[the DFT code (rVV10)] Zn-MOF-74 with Cd substituted at 1 of the six metal sites and N on the linker rings: binding energy of PH₃ = 77.4 kJ mol⁻¹, binding energy of CO₂ = 43.3 kJ mol⁻¹, largest included sphere diameter = 11.1 Å, pore limiting diameter = 10 Å
[r2SCAN-D4] Mg-MOF-74 with Ca substituted at 1 of the six metal sites and H on the linker rings: binding energy of PH₃ = 61.3 kJ mol⁻¹, density = 0.918 g/cc, largest included sphere diameter = 11.1 Å, pore limiting diameter = 10 Å
[r2SCAN-D4] Cd-MOF-74 with Mg substituted at 3 of the six metal sites and F on the linker rings: binding energy of PH₃ = 79.4 kJ mol⁻¹, binding energy of CO₂ = 53.4 kJ mol⁻¹, pore limiting diameter = 10 Å
[the DFT code (rVV10)] Mg MOF-74 with Cd on 3 of six sites and F on its rings: binding energy of PH₃ = 83.9 kJ mol⁻¹, binding energy of CO₂ = 52.4 kJ mol⁻¹, largest included sphere diameter = 11.8 Å, pore limiting diameter = 10 Å
[r2SCAN-D4] Mg MOF-74 with Ni on 2 of six sites and F on its rings: binding energy of PH₃ = 94.4 kJ mol⁻¹, binding energy of CO₂ = 52.8 kJ mol⁻¹, largest included sphere diameter = 11.2 Å, pore limiting diameter = 9.7 Å
[r2SCAN-D4] Zn-MOF-74 with Ni substituted at 2 of the six metal sites and H on the linker rings: binding energy of PH₃ = 90.5 kJ mol⁻¹, binding energy of CO₂ = 49.2 kJ mol⁻¹, largest included sphere diameter = 11.5 Å, pore limiting diameter = 11 Å
[PBE-D3] Cd-MOF-74 with Sr substituted at 3 of the six metal sites and H on the linker rings: binding energy of PH₃ = 70.4 kJ mol⁻¹, density = 1.25 g/cc, pore limiting diameter = 11 Å